Relaxed structures from a DFT study of HCHO adsorbed on Ir(111) precovered with 1.9 hfac per nm²

They can include metastable forms and reference structures, such as a clean host or a free molecule. Learned potentials proposed many of the starting structures, and made any amorphous part.

A slab (C16F18H5Ir150O7), relaxed in rev-vdW-DF2 with the first 100 atoms held:
196
Lattice="13.643 0 0 -6.8215 11.8152 0 0 0 30" pbc="T T F"
Ir 1.364 0.788 6
Ir 4.093 0.788 6
Ir 6.821 0.788 6
Ir 9.55 0.788 6
Ir 12.279 0.788 6
Ir 0 3.151 6
Ir 2.729 3.151 6
Ir 5.457 3.151 6
Ir 8.186 3.151 6
Ir 10.914 3.151 6
Ir -1.364 5.514 6
Ir 1.364 5.514 6
Ir 4.093 5.514 6
Ir 6.822 5.514 6
Ir 9.55 5.514 6
Ir -2.729 7.877 6
Ir 0 7.877 6
Ir 2.729 7.877 6
Ir 5.457 7.877 6
Ir 8.186 7.877 6
Ir -4.093 10.24 6
Ir -1.364 10.24 6
Ir 1.364 10.24 6
Ir 4.093 10.24 6
Ir 6.822 10.24 6
Ir 0 0 8.228
Ir 2.729 0 8.228
Ir 5.457 0 8.228
Ir 8.186 0 8.228
Ir 10.914 0 8.228
Ir -1.364 2.363 8.228
Ir 1.364 2.363 8.228
Ir 4.093 2.363 8.228
Ir 6.822 2.363 8.228
Ir 9.55 2.363 8.228
Ir -2.729 4.726 8.228
Ir 0 4.726 8.228
Ir 2.729 4.726 8.228
Ir 5.457 4.726 8.228
Ir 8.186 4.726 8.228
Ir -4.093 7.089 8.228
Ir -1.364 7.089 8.228
Ir 1.364 7.089 8.228
Ir 4.093 7.089 8.228
Ir 6.821 7.089 8.228
Ir -5.457 9.452 8.228
Ir -2.729 9.452 8.228
Ir 0 9.452 8.228
Ir 2.729 9.452 8.228
Ir 5.457 9.452 8.228
Ir 0 1.575 10.456
Ir 2.729 1.575 10.456
Ir 5.457 1.575 10.456
Ir 8.186 1.575 10.456
Ir 10.914 1.575 10.456
Ir -1.364 3.938 10.456
Ir 1.364 3.938 10.456
Ir 4.093 3.938 10.456
Ir 6.822 3.938 10.456
Ir 9.55 3.938 10.456
Ir -2.729 6.301 10.456
Ir 0 6.301 10.456
Ir 2.729 6.301 10.456
Ir 5.457 6.301 10.456
Ir 8.186 6.301 10.456
Ir -4.093 8.665 10.456
Ir -1.364 8.665 10.456
Ir 1.364 8.665 10.456
Ir 4.093 8.665 10.456
Ir 6.821 8.665 10.456
Ir -5.457 11.027 10.456
Ir -2.729 11.027 10.456
Ir 0 11.027 10.456
Ir 2.729 11.027 10.456
Ir 5.457 11.027 10.456
Ir 1.364 0.788 12.684
Ir 4.093 0.788 12.684
Ir 6.821 0.788 12.684
Ir 9.55 0.788 12.684
Ir 12.279 0.788 12.684
Ir 0 3.151 12.684
Ir 2.729 3.151 12.684
Ir 5.457 3.151 12.684
Ir 8.186 3.151 12.684
Ir 10.914 3.151 12.684
Ir -1.364 5.514 12.684
Ir 1.364 5.514 12.684
Ir 4.093 5.514 12.684
Ir 6.822 5.514 12.684
Ir 9.55 5.514 12.684
Ir -2.729 7.877 12.684
Ir 0 7.877 12.684
Ir 2.729 7.877 12.684
Ir 5.457 7.877 12.684
Ir 8.186 7.877 12.684
Ir -4.093 10.24 12.684
Ir -1.364 10.24 12.684
Ir 1.364 10.24 12.684
Ir 4.093 10.24 12.684
Ir 6.822 10.24 12.684
Ir 0.014 0.002 14.881
Ir 10.916 0.018 14.904
Ir 1.373 2.36 14.902
Ir 4.083 2.356 14.906
Ir 6.81 2.367 14.887
Ir 9.553 2.37 14.899
Ir 12.268 2.372 14.919
Ir 0.005 4.705 14.944
Ir 2.731 4.722 14.876
Ir 5.439 4.729 14.94
Ir 8.187 4.741 14.932
Ir 10.909 4.723 14.91
Ir -1.383 7.083 14.924
Ir 1.362 7.082 14.878
Ir 4.114 7.101 14.908
Ir 6.825 7.096 14.908
Ir -5.445 9.437 14.932
Ir -2.725 9.443 14.916
Ir 2.742 9.448 14.901
Ir 5.464 9.447 14.897
Ir -0.008 9.455 14.895
Ir -4.08 11.799 14.896
Ir -1.374 11.795 14.919
Ir 1.347 11.808 14.904
Ir 9.549 7.084 14.975
Ir 8.159 1.576 17.05
Ir 1.376 8.654 17.042
Ir 2.726 11.03 17.042
Ir 5.473 11.056 17.044
Ir -0.01 1.583 17.065
Ir 5.454 1.565 17.072
Ir 10.928 1.551 17.131
Ir 6.792 3.887 17.063
Ir 1.388 3.976 17.118
Ir 4.074 3.972 17.128
Ir -2.683 6.322 17.109
Ir 0.047 6.324 17.058
Ir 2.74 6.337 17.051
Ir 8.178 6.254 17.114
Ir -4.131 8.686 17.109
Ir -1.313 8.667 17.149
Ir 4.066 8.679 17.122
Ir -5.479 11.081 17.062
Ir 0.011 11.061 17.127
Ir 2.72 1.56 17.164
Ir 9.526 3.895 17.155
Ir -1.362 3.955 17.181
Ir 5.481 6.309 17.181
Ir 6.796 8.709 17.156
Ir -2.753 11.016 17.205
O 2.721 3.763 18.814
O -2.303 5.928 19.044
O -3.956 9.145 19.049
C 2.715 2.375 19.105
C -2.114 4.56 19.108
O 7.659 6.139 19.051
C 6.376 6.653 19.113
C -2.88 10.011 19.125
O 10.599 1.548 19.213
C 10.119 3.918 19.236
C 6.516 8.197 19.238
O 4.221 8.957 19.209
C -1.603 9.132 19.23
O 0.176 10.771 19.213
H 1.797 2.108 19.649
H 3.628 2.104 19.652
C 10.026 2.552 19.71
C 5.371 8.948 19.716
C -0.381 9.755 19.702
H 9.456 4.599 19.791
H -1.839 8.208 19.778
H 7.434 8.437 19.796
F 5.644 4.616 20.149
F 0.011 4.942 20.154
C -1.157 4.281 20.286
C 5.656 5.96 20.289
F -4.319 11.538 20.283
F -0.871 2.959 20.413
F 4.373 6.375 20.42
C -3.125 10.909 20.352
F 4.66 0.04 20.5
F 0.463 7.798 20.745
F 6.593 10.693 20.747
F 7.931 2.84 20.787
C 9.142 2.256 20.947
C 0.342 9.134 20.924
C 5.549 9.854 20.959
F 8.962 0.942 21.123
F 1.563 9.655 21.091
F 4.457 10.587 21.2
F -1.719 4.683 21.453
F 6.291 6.235 21.455
F -3.133 10.166 21.485
F 5.825 9.107 22.047
F -0.378 9.345 22.046
F 9.714 2.771 22.057

A slab (C16F18H5Ir150O7), relaxed in rev-vdW-DF2 with the first 100 atoms held:
196
Lattice="13.643 0 0 -6.8215 11.8152 0 0 0 30" pbc="T T F"
Ir 1.364 0.788 6
Ir 4.093 0.788 6
Ir 6.821 0.788 6
Ir 9.55 0.788 6
Ir 12.279 0.788 6
Ir 0 3.151 6
Ir 2.729 3.151 6
Ir 5.457 3.151 6
Ir 8.186 3.151 6
Ir 10.914 3.151 6
Ir -1.364 5.514 6
Ir 1.364 5.514 6
Ir 4.093 5.514 6
Ir 6.822 5.514 6
Ir 9.55 5.514 6
Ir -2.729 7.877 6
Ir 0 7.877 6
Ir 2.729 7.877 6
Ir 5.457 7.877 6
Ir 8.186 7.877 6
Ir -4.093 10.24 6
Ir -1.364 10.24 6
Ir 1.364 10.24 6
Ir 4.093 10.24 6
Ir 6.822 10.24 6
Ir 0 0 8.228
Ir 2.729 0 8.228
Ir 5.457 0 8.228
Ir 8.186 0 8.228
Ir 10.914 0 8.228
Ir -1.364 2.363 8.228
Ir 1.364 2.363 8.228
Ir 4.093 2.363 8.228
Ir 6.822 2.363 8.228
Ir 9.55 2.363 8.228
Ir -2.729 4.726 8.228
Ir 0 4.726 8.228
Ir 2.729 4.726 8.228
Ir 5.457 4.726 8.228
Ir 8.186 4.726 8.228
Ir -4.093 7.089 8.228
Ir -1.364 7.089 8.228
Ir 1.364 7.089 8.228
Ir 4.093 7.089 8.228
Ir 6.821 7.089 8.228
Ir -5.457 9.452 8.228
Ir -2.729 9.452 8.228
Ir 0 9.452 8.228
Ir 2.729 9.452 8.228
Ir 5.457 9.452 8.228
Ir 0 1.575 10.456
Ir 2.729 1.575 10.456
Ir 5.457 1.575 10.456
Ir 8.186 1.575 10.456
Ir 10.914 1.575 10.456
Ir -1.364 3.938 10.456
Ir 1.364 3.938 10.456
Ir 4.093 3.938 10.456
Ir 6.822 3.938 10.456
Ir 9.55 3.938 10.456
Ir -2.729 6.301 10.456
Ir 0 6.301 10.456
Ir 2.729 6.301 10.456
Ir 5.457 6.301 10.456
Ir 8.186 6.301 10.456
Ir -4.093 8.665 10.456
Ir -1.364 8.665 10.456
Ir 1.364 8.665 10.456
Ir 4.093 8.665 10.456
Ir 6.821 8.665 10.456
Ir -5.457 11.027 10.456
Ir -2.729 11.027 10.456
Ir 0 11.027 10.456
Ir 2.729 11.027 10.456
Ir 5.457 11.027 10.456
Ir 1.364 0.788 12.684
Ir 4.093 0.788 12.684
Ir 6.821 0.788 12.684
Ir 9.55 0.788 12.684
Ir 12.279 0.788 12.684
Ir 0 3.151 12.684
Ir 2.729 3.151 12.684
Ir 5.457 3.151 12.684
Ir 8.186 3.151 12.684
Ir 10.914 3.151 12.684
Ir -1.364 5.514 12.684
Ir 1.364 5.514 12.684
Ir 4.093 5.514 12.684
Ir 6.822 5.514 12.684
Ir 9.55 5.514 12.684
Ir -2.729 7.877 12.684
Ir 0 7.877 12.684
Ir 2.729 7.877 12.684
Ir 5.457 7.877 12.684
Ir 8.186 7.877 12.684
Ir -4.093 10.24 12.684
Ir -1.364 10.24 12.684
Ir 1.364 10.24 12.684
Ir 4.093 10.24 12.684
Ir 6.822 10.24 12.684
Ir 0.014 0.003 14.881
Ir 10.916 0.018 14.904
Ir 1.373 2.36 14.901
Ir 4.083 2.356 14.906
Ir 6.81 2.367 14.887
Ir 9.553 2.37 14.899
Ir 12.268 2.372 14.919
Ir 0.005 4.705 14.944
Ir 2.731 4.722 14.876
Ir 5.439 4.729 14.94
Ir 8.187 4.741 14.932
Ir 10.909 4.723 14.91
Ir -1.383 7.083 14.924
Ir 1.362 7.082 14.878
Ir 4.114 7.101 14.909
Ir 6.825 7.096 14.908
Ir -5.445 9.437 14.932
Ir -2.725 9.443 14.916
Ir 2.742 9.448 14.901
Ir 5.464 9.448 14.897
Ir -0.008 9.454 14.895
Ir -4.08 11.799 14.895
Ir -1.373 11.795 14.919
Ir 1.347 11.808 14.904
Ir 9.55 7.084 14.975
Ir 8.159 1.576 17.05
Ir 1.376 8.654 17.043
Ir 2.726 11.031 17.042
Ir 5.473 11.056 17.044
Ir -0.01 1.583 17.065
Ir 5.454 1.566 17.072
Ir 10.928 1.551 17.131
Ir 6.792 3.887 17.063
Ir 1.387 3.976 17.118
Ir 4.074 3.972 17.128
Ir -2.683 6.322 17.109
Ir 0.047 6.324 17.059
Ir 2.74 6.337 17.051
Ir 8.178 6.253 17.114
Ir -4.131 8.686 17.109
Ir -1.313 8.667 17.149
Ir 4.066 8.679 17.123
Ir -5.479 11.08 17.062
Ir 0.011 11.062 17.127
Ir 2.72 1.559 17.164
Ir 9.526 3.894 17.155
Ir -1.363 3.955 17.182
Ir 5.481 6.309 17.181
Ir 6.796 8.709 17.155
Ir -2.753 11.017 17.203
O 2.72 3.763 18.814
O -2.307 5.928 19.044
O -3.959 9.152 19.049
C 2.714 2.375 19.105
C -2.116 4.559 19.108
O 7.659 6.138 19.05
C 6.377 6.653 19.113
C -2.881 10.015 19.123
O 10.601 1.546 19.212
C 10.117 3.916 19.237
C 6.519 8.197 19.237
O 4.224 8.96 19.208
C -1.608 9.133 19.23
O 0.172 10.77 19.212
H 1.796 2.107 19.65
H 3.628 2.105 19.652
C 10.026 2.549 19.709
C 5.374 8.949 19.715
C -0.382 9.749 19.697
H 9.453 4.596 19.791
H -1.846 8.209 19.777
H 7.436 8.437 19.795
F 5.643 4.617 20.15
F 0.008 4.944 20.155
C -1.159 4.281 20.287
C 5.656 5.962 20.289
F -4.318 11.534 20.292
F -0.871 2.959 20.412
F 4.374 6.379 20.42
C -3.12 10.914 20.351
F 4.66 0.049 20.491
F 6.573 10.724 20.718
F 7.926 2.828 20.779
C 9.139 2.249 20.944
F 0.31 7.789 20.858
C 0.344 9.139 20.923
F 1.623 9.531 20.979
C 5.556 9.859 20.955
F 8.964 0.934 21.119
F 4.453 10.563 21.224
F -1.723 4.68 21.453
F 6.292 6.237 21.455
F -3.113 10.169 21.485
F 5.879 9.121 22.037
F 9.705 2.766 22.055
F -0.278 9.525 22.058

A slab (C16F18H5Ir150O7), relaxed in rev-vdW-DF2 with the first 100 atoms held:
196
Lattice="13.643 0 0 -6.8215 11.8152 0 0 0 30" pbc="T T F"
Ir 1.364 0.788 6
Ir 4.093 0.788 6
Ir 6.821 0.788 6
Ir 9.55 0.788 6
Ir 12.279 0.788 6
Ir 0 3.151 6
Ir 2.729 3.151 6
Ir 5.457 3.151 6
Ir 8.186 3.151 6
Ir 10.914 3.151 6
Ir -1.364 5.514 6
Ir 1.364 5.514 6
Ir 4.093 5.514 6
Ir 6.822 5.514 6
Ir 9.55 5.514 6
Ir -2.729 7.877 6
Ir 0 7.877 6
Ir 2.729 7.877 6
Ir 5.457 7.877 6
Ir 8.186 7.877 6
Ir -4.093 10.24 6
Ir -1.364 10.24 6
Ir 1.364 10.24 6
Ir 4.093 10.24 6
Ir 6.822 10.24 6
Ir 0 0 8.228
Ir 2.729 0 8.228
Ir 5.457 0 8.228
Ir 8.186 0 8.228
Ir 10.914 0 8.228
Ir -1.364 2.363 8.228
Ir 1.364 2.363 8.228
Ir 4.093 2.363 8.228
Ir 6.822 2.363 8.228
Ir 9.55 2.363 8.228
Ir -2.729 4.726 8.228
Ir 0 4.726 8.228
Ir 2.729 4.726 8.228
Ir 5.457 4.726 8.228
Ir 8.186 4.726 8.228
Ir -4.093 7.089 8.228
Ir -1.364 7.089 8.228
Ir 1.364 7.089 8.228
Ir 4.093 7.089 8.228
Ir 6.821 7.089 8.228
Ir -5.457 9.452 8.228
Ir -2.729 9.452 8.228
Ir 0 9.452 8.228
Ir 2.729 9.452 8.228
Ir 5.457 9.452 8.228
Ir 0 1.575 10.456
Ir 2.729 1.575 10.456
Ir 5.457 1.575 10.456
Ir 8.186 1.575 10.456
Ir 10.914 1.575 10.456
Ir -1.364 3.938 10.456
Ir 1.364 3.938 10.456
Ir 4.093 3.938 10.456
Ir 6.822 3.938 10.456
Ir 9.55 3.938 10.456
Ir -2.729 6.301 10.456
Ir 0 6.301 10.456
Ir 2.729 6.301 10.456
Ir 5.457 6.301 10.456
Ir 8.186 6.301 10.456
Ir -4.093 8.665 10.456
Ir -1.364 8.665 10.456
Ir 1.364 8.665 10.456
Ir 4.093 8.665 10.456
Ir 6.821 8.665 10.456
Ir -5.457 11.027 10.456
Ir -2.729 11.027 10.456
Ir 0 11.027 10.456
Ir 2.729 11.027 10.456
Ir 5.457 11.027 10.456
Ir 1.364 0.788 12.684
Ir 4.093 0.788 12.684
Ir 6.821 0.788 12.684
Ir 9.55 0.788 12.684
Ir 12.279 0.788 12.684
Ir 0 3.151 12.684
Ir 2.729 3.151 12.684
Ir 5.457 3.151 12.684
Ir 8.186 3.151 12.684
Ir 10.914 3.151 12.684
Ir -1.364 5.514 12.684
Ir 1.364 5.514 12.684
Ir 4.093 5.514 12.684
Ir 6.822 5.514 12.684
Ir 9.55 5.514 12.684
Ir -2.729 7.877 12.684
Ir 0 7.877 12.684
Ir 2.729 7.877 12.684
Ir 5.457 7.877 12.684
Ir 8.186 7.877 12.684
Ir -4.093 10.24 12.684
Ir -1.364 10.24 12.684
Ir 1.364 10.24 12.684
Ir 4.093 10.24 12.684
Ir 6.822 10.24 12.684
Ir 8.198 0.007 14.941
Ir 10.896 0.004 14.92
Ir -1.37 2.37 14.901
Ir 1.367 2.359 14.894
Ir 4.081 2.351 14.89
Ir 6.836 2.35 14.91
Ir 9.561 2.365 14.904
Ir -2.723 4.72 14.925
Ir 0.002 4.711 14.947
Ir 2.699 4.723 14.934
Ir 5.458 4.726 14.884
Ir 8.205 4.723 14.897
Ir -4.089 7.097 14.893
Ir -1.367 7.101 14.915
Ir 1.366 7.092 14.907
Ir 4.073 7.092 14.913
Ir 6.822 7.089 14.883
Ir -2.731 9.447 14.936
Ir 0.001 9.441 14.931
Ir 5.438 9.444 14.897
Ir -5.455 9.452 14.897
Ir 2.718 9.451 14.902
Ir -4.095 11.801 14.935
Ir -1.369 11.807 14.895
Ir 6.827 11.802 14.897
Ir -0.023 1.536 17.025
Ir 4.149 3.943 17.041
Ir 5.474 11.035 17.042
Ir 5.436 1.579 17.068
Ir 8.135 1.597 17.113
Ir 1.388 3.922 17.142
Ir -1.366 3.979 17.137
Ir 6.801 3.979 17.056
Ir -2.762 6.313 17.077
Ir -0.021 6.318 17.056
Ir 2.754 6.287 17.12
Ir 5.471 6.309 17.065
Ir 8.18 6.314 17.067
Ir 6.799 8.629 17.057
Ir -5.486 11.029 17.108
Ir -0.008 11.049 17.05
Ir 2.745 11.049 17.113
Ir 2.742 1.614 17.173
Ir 10.939 1.593 17.155
Ir 9.519 3.935 17.191
Ir 1.364 8.638 17.16
Ir -4.12 8.67 17.195
Ir -1.37 8.652 17.166
Ir 4.102 8.696 17.192
Ir -2.702 11.039 17.16
O 8.278 2.116 19.046
O -5.371 10.486 19.045
C 9.353 2.974 19.113
O 1.612 3.45 19.059
C 3.365 9.306 19.113
C -4.29 9.631 19.1
O 3.13 10.663 19.05
C 10.638 2.089 19.228
C 2.312 2.252 19.152
O -1.227 3.72 19.208
O 2.52 6.257 19.188
C 1.971 8.603 19.234
C -3.034 10.548 19.236
O -1.208 8.974 19.263
H 1.707 1.462 19.636
H 3.275 2.402 19.677
C 11.818 2.758 19.746
H 10.393 1.179 19.796
C 1.993 7.247 19.75
H 1.316 9.249 19.828
C -1.827 9.954 19.756
H -3.324 11.441 19.8
F 7.97 4.652 20.128
F 7.971 8.007 20.201
F 5.47 9.774 20.151
C 9.098 3.931 20.299
C -4.504 8.672 20.292
C 4.331 9.066 20.292
F -3.509 7.76 20.399
F 4.663 7.757 20.424
F 10.123 4.8 20.483
F -0.536 1.078 20.759
F -0.002 6.537 20.77
F 0.106 10.875 20.796
C -1.18 10.527 21.043
C -1.186 2.239 21.056
C 1.273 6.891 21.074
F 8.957 3.227 21.448
F -4.524 9.379 21.454
F 3.753 9.452 21.458
F -1.82 11.622 21.49
F -0.307 3.103 21.566
F 1.866 5.863 21.692
F 1.23 7.938 21.917
F 11.523 1.963 21.983
F -1.192 9.597 22.014

A slab (C16F18H5Ir150O7), relaxed in rev-vdW-DF2 with the first 100 atoms held:
196
Lattice="13.643 0 0 -6.8215 11.8152 0 0 0 30" pbc="T T F"
Ir 1.364 0.788 6
Ir 4.093 0.788 6
Ir 6.821 0.788 6
Ir 9.55 0.788 6
Ir 12.279 0.788 6
Ir 0 3.151 6
Ir 2.729 3.151 6
Ir 5.457 3.151 6
Ir 8.186 3.151 6
Ir 10.914 3.151 6
Ir -1.364 5.514 6
Ir 1.364 5.514 6
Ir 4.093 5.514 6
Ir 6.822 5.514 6
Ir 9.55 5.514 6
Ir -2.729 7.877 6
Ir 0 7.877 6
Ir 2.729 7.877 6
Ir 5.457 7.877 6
Ir 8.186 7.877 6
Ir -4.093 10.24 6
Ir -1.364 10.24 6
Ir 1.364 10.24 6
Ir 4.093 10.24 6
Ir 6.822 10.24 6
Ir 0 0 8.228
Ir 2.729 0 8.228
Ir 5.457 0 8.228
Ir 8.186 0 8.228
Ir 10.914 0 8.228
Ir -1.364 2.363 8.228
Ir 1.364 2.363 8.228
Ir 4.093 2.363 8.228
Ir 6.822 2.363 8.228
Ir 9.55 2.363 8.228
Ir -2.729 4.726 8.228
Ir 0 4.726 8.228
Ir 2.729 4.726 8.228
Ir 5.457 4.726 8.228
Ir 8.186 4.726 8.228
Ir -4.093 7.089 8.228
Ir -1.364 7.089 8.228
Ir 1.364 7.089 8.228
Ir 4.093 7.089 8.228
Ir 6.821 7.089 8.228
Ir -5.457 9.452 8.228
Ir -2.729 9.452 8.228
Ir 0 9.452 8.228
Ir 2.729 9.452 8.228
Ir 5.457 9.452 8.228
Ir 0 1.575 10.456
Ir 2.729 1.575 10.456
Ir 5.457 1.575 10.456
Ir 8.186 1.575 10.456
Ir 10.914 1.575 10.456
Ir -1.364 3.938 10.456
Ir 1.364 3.938 10.456
Ir 4.093 3.938 10.456
Ir 6.822 3.938 10.456
Ir 9.55 3.938 10.456
Ir -2.729 6.301 10.456
Ir 0 6.301 10.456
Ir 2.729 6.301 10.456
Ir 5.457 6.301 10.456
Ir 8.186 6.301 10.456
Ir -4.093 8.665 10.456
Ir -1.364 8.665 10.456
Ir 1.364 8.665 10.456
Ir 4.093 8.665 10.456
Ir 6.821 8.665 10.456
Ir -5.457 11.027 10.456
Ir -2.729 11.027 10.456
Ir 0 11.027 10.456
Ir 2.729 11.027 10.456
Ir 5.457 11.027 10.456
Ir 1.364 0.788 12.684
Ir 4.093 0.788 12.684
Ir 6.821 0.788 12.684
Ir 9.55 0.788 12.684
Ir 12.279 0.788 12.684
Ir 0 3.151 12.684
Ir 2.729 3.151 12.684
Ir 5.457 3.151 12.684
Ir 8.186 3.151 12.684
Ir 10.914 3.151 12.684
Ir -1.364 5.514 12.684
Ir 1.364 5.514 12.684
Ir 4.093 5.514 12.684
Ir 6.822 5.514 12.684
Ir 9.55 5.514 12.684
Ir -2.729 7.877 12.684
Ir 0 7.877 12.684
Ir 2.729 7.877 12.684
Ir 5.457 7.877 12.684
Ir 8.186 7.877 12.684
Ir -4.093 10.24 12.684
Ir -1.364 10.24 12.684
Ir 1.364 10.24 12.684
Ir 4.093 10.24 12.684
Ir 6.822 10.24 12.684
Ir -0.002 0.008 14.877
Ir 10.908 0.008 14.933
Ir 1.371 2.369 14.895
Ir 4.085 2.365 14.9
Ir 6.818 2.359 14.88
Ir 9.554 2.358 14.901
Ir 12.265 2.373 14.917
Ir 0.011 4.715 14.948
Ir 2.731 4.733 14.883
Ir 8.188 4.727 14.915
Ir 10.914 4.72 14.903
Ir -1.377 7.081 14.925
Ir 1.366 7.101 14.898
Ir 4.114 7.09 14.886
Ir 6.829 7.094 14.906
Ir -0.006 9.44 14.927
Ir 5.475 9.445 14.909
Ir 8.182 9.445 14.904
Ir 2.729 9.456 14.893
Ir -4.089 11.81 14.871
Ir -1.363 11.803 14.889
Ir 1.368 11.792 14.916
Ir 5.44 4.732 14.951
Ir 9.547 7.09 14.965
Ir -2.748 9.427 14.959
Ir 4.097 8.65 17.044
Ir -5.454 11.103 17.044
Ir -2.756 11.078 17.045
Ir -0.005 1.587 17.059
Ir 5.459 1.562 17.064
Ir 8.144 1.575 17.052
Ir 10.942 1.563 17.134
Ir 6.804 3.876 17.055
Ir 9.534 3.881 17.147
Ir 1.394 3.982 17.116
Ir 4.077 3.978 17.137
Ir 8.202 6.217 17.07
Ir -2.691 6.315 17.104
Ir 0.053 6.329 17.067
Ir 2.76 6.356 17.054
Ir -1.361 8.667 17.133
Ir 2.733 11.02 17.096
Ir 5.475 11.048 17.051
Ir 2.725 1.562 17.161
Ir -1.351 3.959 17.183
Ir 5.502 6.3 17.221
Ir -4.15 8.666 17.156
Ir 1.377 8.684 17.216
Ir -0.044 11.04 17.162
Ir 6.776 8.758 17.267
O 2.723 3.744 18.826
O -2.301 5.931 19.035
O 7.809 6.028 19.019
O 2.582 10.553 19.046
C 2.712 2.353 19.104
C -2.103 4.569 19.101
O -4.693 8.565 19.146
C 1.518 9.677 19.117
O 10.631 1.549 19.205
C 10.128 3.908 19.222
C 6.529 6.505 19.16
O -1.541 8.895 19.201
C 0.223 10.544 19.244
C 6.494 7.991 19.27
C 7.654 8.877 19.288
H 1.792 2.083 19.646
H 3.624 2.07 19.652
C 10.089 2.554 19.733
H 5.597 8.399 19.748
C -0.962 9.867 19.743
H 9.467 4.587 19.78
H 0.458 11.439 19.836
F -5.312 11.113 19.895
F 5.971 4.411 20.172
F -0.008 4.994 20.185
F 2.95 8.09 20.188
C 7.471 10.106 20.206
F 6.218 10.618 20.184
C -1.152 4.291 20.285
C 5.855 5.753 20.322
C 1.779 8.749 20.319
F -0.821 2.974 20.378
F 4.549 6.049 20.448
F 0.8 7.83 20.485
F 7.991 1.925 20.601
F -2.239 11.59 20.703
C 9.263 2.228 21
C -1.645 10.403 21.023
F -1.743 4.633 21.456
F 6.465 6.077 21.492
F 1.852 9.472 21.464
F -2.578 9.572 21.484
F 7.739 9.735 21.475
F 9.758 1.171 21.653
F 9.192 3.271 21.84
F -0.747 10.645 21.997
